Calculated properties

When the band of the Si-O stretch of OH bonded to Si (mixed with the bend of OH bonded to Si; motion of the slab's own bonds; 5 modes per cell) at the reacting site before the step O-H* + Hf(NEtMe)4 → O-Hf(NEtMe)3* + HNEtMe on α-cristobalite SiO2(101) surface with 4.9 single silanol groups per nm² (cell area 1.6 nm²) is calculated with r²SCAN+rVV10 (remark: such values missed their lab check in r2SCAN+rVV10), the harmonic wavenumber of the band's lowest mode is 891 cm-1 and the harmonic wavenumber of the band's highest mode is 957 cm-1. We ran r²SCAN+rVV10 on the band of the C-H stretch of CH bonded to two C and two Ru (2 modes per cell) at the reacting site after the step RuCp2 → C10H9Ru* + H* (RuCp2 dissociates at a C-H bond of a ring) on uncovered (0001) face of ruthenium (cell area 1.0 nm²) (remark: such values missed their lab check in r2SCAN+rVV10; the product may have lower forms) and found that its harmonic wavenumber of the band's lowest mode is 3125 cm-1 and its harmonic wavenumber of the band's highest mode is 3130 cm-1. We ran r²SCAN+rVV10 on the band of the skeletal bend at Mo bonded to Cl and three O (mixed with the skeletal bend at Y bonded to six O; Y-O stretch of O bonded to Mo and Y; 2 modes per cell) at the reacting site after the step O-H* + MoO2Cl2 → O-MoO2Cl* + HCl on hydroxylated bixbyite-type Y2O3(111) (3.1 bridging OH nm⁻²) (cell area 1.9 nm²) (remark: such values missed their lab check in r2SCAN+rVV10; the product may have lower forms) and found that its harmonic wavenumber of the band's lowest mode is 330 cm-1 and its harmonic wavenumber of the band's highest mode is 336 cm-1. When the band of the rock of CH3 bonded to N (mixed with the antisymmetric N-C stretch of CH3 bonded to N; the 3rd highest in wavenumber of 4 such; 6 modes per cell) at the reacting site after the step C-H* + Hf(NMe2)4 → C-Hf(NMe2)3* + HNMe2 on diamond C(111):H surface (one H per top-layer C) (cell area 0.9 nm²) is calculated with r²SCAN+rVV10 (remark: the product may have lower forms), the harmonic wavenumber of the band's lowest mode is 1075 cm-1 and the harmonic wavenumber of the band's highest mode is 1095 cm-1. When the band of the bend of OH bonded to three La (the higher in wavenumber of 2 such; 6 modes per cell) at the reacting site after the step O-H* + MoO2Cl2 → O-MoO2Cl* + HCl on hydroxylated h-La2O3(0001) (10.0 OH nm⁻²) (cell area 1.2 nm²) is calculated with r²SCAN+rVV10 (remark: such values missed their lab check in r2SCAN+rVV10; one of several forms of this termination; the product may have lower forms), the harmonic wavenumber of the band's lowest mode is 552 cm-1, the harmonic wavenumber of the band's highest mode is 647 cm-1, the harmonic wavenumber (as seen by a field normal to the surface) is 612 cm-1 and the harmonic wavenumber (as seen by a field parallel to the surface) is 585 cm-1. We ran r²SCAN+rVV10 on the band of the antisymmetric deformation of CH3 bonded to N (the lower in wavenumber of 2 such; 2 modes per cell) at the reacting site before the step NMe2* + H* → HNMe2 (earlier: HNMe2 dissociates at a bond to H) on uncovered (111) face of rhodium (cell area 1.0 nm²) (remark: such values missed their lab check in r2SCAN+rVV10) and found that its harmonic wavenumber of the band's lowest mode is 1377 cm-1 and its harmonic wavenumber of the band's highest mode is 1401 cm-1. When the band of the skeletal bend at C bonded to Mo and O (mixed with the skeletal bend at Mo bonded to five C and four Cu; the 3rd highest in wavenumber of 3 such; 3 modes per cell) at the reacting site after the step Mo(CO)6 → Mo(CO)5* + CO* on uncovered (111) face of copper (cell area 0.9 nm²) is calculated with r²SCAN+rVV10 (remark: such values missed their lab check in r2SCAN+rVV10; the product may have lower forms), the harmonic wavenumber of the band's lowest mode is 342 cm-1 and the harmonic wavenumber of the band's highest mode is 369 cm-1. We ran r²SCAN+rVV10 on the band of the antisymmetric C-H stretch of CH3 bonded to Al (10 modes per cell) at the reacting site after the step O-SiMe3* + Al2Me6 → O-Al2Me5* + SiMe4 (earlier: SiMe3(NMe2) binds at O-H and loses NMe2 as HNMe2) on α-Al2O3(0001) (hydroxylated, bridging OH: 15.3 nm⁻²) (cell area 1.4 nm²) (remark: such values missed their lab check in r2SCAN+rVV10; the product may have lower forms) and found that its harmonic wavenumber of the band's lowest mode is 3046 cm-1, its harmonic wavenumber of the band's highest mode is 3077 cm-1, its harmonic wavenumber (as seen by a field normal to the surface) is 3054 cm-1 and its harmonic wavenumber (as seen by a field parallel to the surface) is 3060 cm-1. When the band of the Si-O stretch of OH bonded to Si (4 modes per cell) at the reacting site before the step O-H* + Hf(NMe2)4 → O-Hf(NMe2)3* + HNMe2 on β-Si3N4(0001) surface terminated with 6.0 OH and 6.0 NH per nm² (cell area 1.5 nm²) is calculated with r²SCAN+rVV10 (remark: such values missed their lab check in r2SCAN+rVV10), the harmonic wavenumber of the band's lowest mode is 913 cm-1, the harmonic wavenumber of the band's highest mode is 929 cm-1, the harmonic wavenumber (as seen by a field normal to the surface) is 928 cm-1 and the harmonic wavenumber (as seen by a field parallel to the surface) is 917 cm-1. We ran r²SCAN+rVV10 on the band of the Ge-O stretch of OH bonded to Ge (3 modes per cell) at the reacting site before the step O-H* + MoO2Cl2 → O-MoO2Cl* + HCl on Ge(100)-2×1 saturated with one OH and one H per dimer (OH groups aligned on one side of the row) (cell area 1.3 nm²) and found that its harmonic wavenumber of the band's lowest mode is 646 cm-1 and its harmonic wavenumber of the band's highest mode is 665 cm-1.